Computed values

Formula  Space group  Case  Method  Electronic density of states near the Fermi level (within about 0.4 eV) [states/eV per atom]  Elastic strain energy [meV atom⁻¹]  Shear stress [GPa]
ordered W0.6Mo0.4Si2  Fmmm  shear strain of +2.4% between the [100] and [001] directions  GGA-PBEsol  0.128  3.547  3.616